{"compound": "tetragonal ZnIn₂", "space_group": "I4/mcm", "system": "[001] axis strained uniaxially by +2.4%", "method": "AM05", "density of states within about 0.2 eV of the Fermi level [states/eV per atom]": 0.359}